First-principles data

According to rev-vdW-DF2, an adlayer of Cp on Al/Cu-terminated η2-CuAl(001) (axes b < c < a) (slab area 1.48 × 10⁻¹⁴ cm² per cell) has a work function at a coverage of 4.7 per nm² of 4.55 eV and a mean net charge per adsorbate from Bader analysis, coverage 4.7 per nm² of -0.67 e.

At the r2SCAN meta-GGA level, Li migration by the vacancy mechanism in TiSi in Pnma (on Si's site, paired with a vacancy of Si, axes b < c < a) (remark: this method missed its lab check) shows an activation energy of diffusion at a fixed vacancy concentration of 2.50 eV.

At the ωB97M-V/SMD//B3LYP-D4 level, the aqueous cleavage of the Si-O bond of Si(OH)3-OPO(OH)2 (a cluster model of phosphosilicate glass) by H2F3⁻ (3 further explicit waters, etchant at 1 mol/L, associative path) (remark: this method missed its lab check) shows a ΔG‡ at 25 °C (maximum rise in G from the reactants or any prior minimum) of 37.1 kJ mol⁻¹ and a log₁₀(k_TST/s⁻¹) per bond (25 °C, [etchant] = 1 M) of 6.3.

According to r²SCAN-D4/SMD//B3LYP-D4 with no outer waters and a literature proton hydration energy, the aqueous equilibrium [Ga(CH3N5)2(OH)2(H2O)2]⁺ ⇌ [Ga(CH2N5)(CH3N5)(OH)2(H2O)] + H2O + H⁺ (ligand, in any protonation state: 5-aminotetrazolate) (remark: the same calculation in ωB97M-V/SMD missed its lab check; the method's mean absolute error on like measurements is 4.0 log units) has a pK_a at 25 °C of 3.7.

According to HSE06 hybrid DFT, Br on P's site in Ga3AlP4 in P-43m (an ordered alloy) has a shortest Br–Al separation, defect charge +2 of 2.57 Å, a distance of the Br atom from the lattice site, charge +2 of 0.03 Å, a shortest Br–Al separation, defect charge +1 of 2.53 Å, a distance of the Br atom from the lattice site, charge +1 of 0.04 Å, a shortest Br–Al separation, defect charge 0 of 2.46 Å and a distance of the Br atom from the lattice site, charge 0 of 0.04 Å.

According to RPBE//rev-vdW-DF2, H2O2* → OOH* + H* on Cp-precovered Ir(111) (1.9 Cp/nm²) (slab area 1.61 × 10⁻¹⁴ cm² per cell) (remark: not checked against measurements; an adsorbed state may be short-lived; the layer has a lower arrangement that the search missed) has a ΔE_rxn (species adsorbed separately) of -0.26 eV.

At the PW6B95-D3(BJ)//ωB97X-D3(BJ) level, B(CH3)3 + SiH3N(CH3)2 → B(CH3)2(N(CH3)2) + SiH3CH3 (ligand exchange, gas phase) (remark: not checked against measurements) shows a heat of reaction ΔH at 298 K of -82.9 kJ mol⁻¹.

According to HSE06 hybrid DFT, an N vacancy with added 2 H near the interface of Si3N4 on Si(001) (0.3 Å into the amorphous Si3N4 from interface 1) (remark: one site in one model; a nearby site is lower; a lower state of another sort isn't counted; not checked against measurements) has a passivation energy gain relative to 2 free H atoms (positive = bound), for charge +1 both with and without the added atoms of 8.34 eV and an energy released on binding 2 free H atoms, E_F = E_VBM of Si of 8.34 eV.

At the PBEsol on HSE06 geometries level, a Si dangling bond (backed by two Si and one Ge) (charge -1; 0.2 Å into the Si0.5Ge0.5 from the Si0.5Ge0.5/SiO2 interface at the channel's upper face; nearest its centre are Si at 0.0 Å, Si at 2.4 Å and Si at 2.4 Å) in a stack of HfO2/SiO2/Si0.5Ge0.5(001) (channel strained to Si) (remark: atoms' shifts narrowly missed their lab check; one small model of the interface; the alloy is an ordered stand-in) shows a defect-induced Ge 2p BE shift in the initial-state approximation (one atom, 3.8 Å from the defect center) of -0.33 eV, a defect-induced Si 2p BE shift in the initial-state approximation (one atom, 3.9 Å from the defect center) of -0.33 eV, a defect-induced O 1s BE shift in the initial-state approximation (one atom, 4.0 Å from the defect center) of -0.28 eV, a mean initial-state Ge 2p core-level shift (CLS) in binding energy due to the defect for 2 atoms at 4.0 Å from its centre of -0.33 eV, a defect-induced O 1s BE shift in the initial-state approximation (one atom, 4.1 Å from the defect center) of -0.15 eV and a defect-induced Si 2p BE shift in the initial-state approximation (one atom, 4.1 Å from the defect center) of -0.30 eV.

According to r²SCAN on HSE06 geometries, the complex formed by Ga substituting for Al and Cu in an interstitial position in corundum (Al2O3) (charge 0, spin 1/2, about C3 symmetry, nucleus: O with 3 Al at 1.84 to 2.04 Å and 1 Ga at 1.92 Å, 1.92 Å from the atom with the most spin, mean of 3 alike) (remark: this charge is never the stable one) has a ¹⁷O quadrupole coupling constant of 2.68 MHz and a site spin magnetisation (Voronoi-cell integration) of 0.033 electrons.

At the PBEsol ΔSCF on r²SCAN+rVV10 geometries level, a C atom (bonded to 3 H and Si; one of 6 alike) of intact adsorbed SiMe3(NHSiMe3) on pristine InP (110) facet (coverage = 0.68/nm2) (remark: its lab check passed, but had no case like this) shows a C 1s core ionization energy (relative to the vacuum level of the surface with no adsorbate, calibrated using one experimental peak) of 289.62 eV.

At the r²SCAN+rVV10 level, the band of the torsion of OH bonded to Si (mixed with the motion of the slab's own bonds; skeletal bend at Si bonded to four O; one mode per cell) at the reacting site before the step O-H* + (O)2Hf(C5H5)(NMe2)* → (O)3Hf(C5H5)* + HNMe2 (earlier: HfCp(NMe2)3 binds at O-H and loses NMe2 as HNMe2, then the grafted group loses NMe2 as HNMe2 to another O-H) on OH-terminated amorphous SiO2 (4.1 OH nm⁻²) (computational cell 1.5 nm² in area) (remark: one small patch, and a learned potential made the glass; less sure, as it couples to atoms that were held) shows a participation of the named motion in the band of 46 %.

According to ωB97M(2) with measured sublimation enthalpies and rev-vdW-DF2's formation energy of the solid, the reaction MoBr4(g) + 6 SiH2I2(g) → MoSi2(s) + SiBr4(g) + 3 SiI4(g) + 6 H2(g) (remark: the same calculation in ωB97M-V missed its lab check) has a ΔH_rxn(298 K) of -4.58 eV.

At the r2SCAN meta-GGA level, a vacancy of As next to interstitial H in zinc-blende AlAs in F-43m (charge 0) (remark: the vacancy's electrons may be shared out unevenly) shows a mean Bader charge on 2 Al atoms at 2.0 Å from the defect centre of 1.98 e, a mean Bader charge on 2 Al atoms at 2.6 Å from the defect centre of 1.32 e, a mean Bader charge on 4 As atoms at 3.6 Å from the defect centre of -1.98 e, a mean Bader charge on 3 As atoms at 3.8 Å from the defect centre of -1.93 e, a Q_As (Bader, single atom at r = 3.9 Å from the defect centre) of -1.95 e and a mean Bader charge on 2 Al atoms at 4.2 Å from the defect centre of 2.00 e.

At the RPBE//rev-vdW-DF2 level, TiCpCl3 adsorbed on Al-terminated γ-TiAl(110) precovered with 17.5 Al per nm² (slab area 1.37 × 10⁻¹⁴ cm² per cell) (remark: the same calculation in rev-vdW-DF2 missed its lab check on clean surfaces; an adsorbed state may be short-lived; may include the slab's own magnetism; it binds differently on the clean surface) shows a ΔΔE_ads vs. clean surface (positive = weaker binding) of 0.27 eV.

At the r²SCAN-D4/SMD//B3LYP-D4 level, Ge–Ge bond cleavage in GeH(GeH3)(OH)-GeH3 (Ge cluster model) by H2O, assisted by NH3, in aqueous solution (1 M etchant, 3 more waters treated explicitly, associative channel) (remark: this method missed its lab check; ωB97M-V's barriers for Ge and SiGe are far above those from measured etch rates) shows a ΔG‡ at 25 °C (maximum rise in G from the reactants or any prior minimum) of 97.9 kJ mol⁻¹ and a log₁₀(k_TST/s⁻¹) per bond (25 °C, [etchant] = 1 M) of -4.4.

According to DD-PBE0 on HSE06 geometries, the complex formed by Ca substituting for Ga and Mn substituting for Ga in alpha-GaN (charge +1, spin 1, about Cs symmetry, nucleus: Ga with 4 N at 1.92 to 2.02 Å, 3.17 Å from the atom with the most spin, mean of 2 alike) has a nuclear quadrupole coupling constant (NQCC) of gallium-69 of 23.0 MHz and a site spin magnetisation (Voronoi-cell integration) of 0.008 electrons.

According to TASK on r²SCAN geometries, F-43m GaSb containing 5.5×10²⁰ cm⁻³ of O_Sb defects (3.12% of Sb sites) (neutral dopants repeated periodically, r2SCAN-rVV10 lattice constants of the undoped host, site symmetry 3m, SOC neglected) (remark: not checked against measurements; another form is close in energy, and other methods may prefer it; its carriers are neither clearly free nor bound) has a valence-band shift ΔE_v relative to the undoped crystal, aligned at the host cores of -0.126 eV, a spectral weight P_Km(k) of the valence band edge state of 82 % and a percentage contribution of oxygen to the valence band maximum (VBM) of 1.2 %.

At the LAK on r²SCAN geometries level, an In atom (neighbours O at 2.12, 2.12, 2.16, 2.19, 2.33 and 2.46 Å; nearest metal Zn at 3.23 Å; 3.67 Å from the defect) at interstitial H (charge +1; as a hydroxyl; nearest metals Ga at 2.3 Å, In at 2.5 Å, Ga at 2.8 Å, In at 2.9 Å and Zn at 3.0 Å) in non-crystalline In–Ga–Zn oxide with [In]:[Ga]:[Zn] = 5:1:3 (remark: such values missed their lab check, which had only other elements; a learned potential made the glass; includes a lasting rearrangement of the glass) shows a quadrupole coupling constant C_Q of ¹¹⁵In of 218 MHz and an asymmetry parameter η of the electric field gradient tensor of 0.74.

At the rev-vdW-DF2 level, the band of the Hf-O stretch of O bonded to two Hf and Ru (mixed with the skeletal bend at Hf bonded to six O; one mode per cell) at the reacting site after the step O-H* + Ru(EtCp)(dmpd) → O-Ru(EtCp)* + Hdmpd (dmpd = 2,4-dimethylpentadienyl) on hydroxyl-terminated monoclinic HfO2(-111) with 2.3 terminal and 2.3 bridged OH per nm² (computational cell 1.3 nm² in area) (remark: such values missed their lab check in r2SCAN+rVV10; the product may have lower forms; less sure, as it couples to atoms that were held) shows a harmonic vibrational wavenumber ν̃ of 639 cm-1.

At the RPBE//rev-vdW-DF2 level, adsorbed PF3 on RhAl(110) (mixed Al/Rh termination, Al(CH3) precoverage 4.0 nm⁻²) (slab area 1.01 × 10⁻¹⁴ cm² per cell) (remark: the same calculation in rev-vdW-DF2 missed its lab check on clean surfaces) shows a ΔE_ads (negative for stable adsorption) of -0.97 eV and a ΔΔE_ads vs. clean surface (positive = weaker binding) of 0.22 eV.

According to PBEsol on rescaled r²SCAN geometries, the V_Mo–B complex in Al1 Mo3 in #223 (B coordination: 11 Mo + 1 Al, one Al shifted from Al site to Mo site, includes vacancy creation, B source: B2H6 (H2 evolved), reference for removed Mo: pure element) (remark: not checked against measurements) has a heat of solution without zero-point correction of 2.55 eV and a ZPE-corrected solution energy (ZPE from r2SCAN) of 2.16 eV.

At the r²SCAN+rVV10 level, Ruddlesden-Popper Sr4Ti3O10 with 2 Hf for Ti in 2 formula units (lowest arrangement found, stress-free, space group P21/c, the ideal Ruddlesden-Popper cell's axes a ≤ b) (remark: this method missed its lab check; the Ruddlesden-Popper cell can't hold tilts that may lower it; its symmetry isn't settled) shows an a-axis soft-mode frequency of 44 cm-1, a soft-mode frequency ω_s in the b direction of 44 cm-1, a frequency of the soft mode polarized along c of 223 cm-1, a soft-mode fraction of the ionic dielectric constant along a of 0.47, a soft-mode dielectric strength normalised to the sum over all polar phonons (E ∥ b) of 0.47 and a soft-mode share of the c-axis lattice permittivity of 0.35.

At the RPBE on r²SCAN+rVV10 geometries level, a short-circuited Ta(110)/wurtzite Ga0.67Sc0.33N(0001)/Ta(110) capacitor (8 ML (cation planes), zigzag-chain ordering of the minority cation, bcc Ta coherently strained to the film, one domain) (remark: not checked against measurements; the electrode is strained by up to 6.4%; an interface reacted; rough, as the potential in the film isn't linear) shows a normal component of the electric field within the film (negative if directed against the polarisation) of -0.7 MV/cm.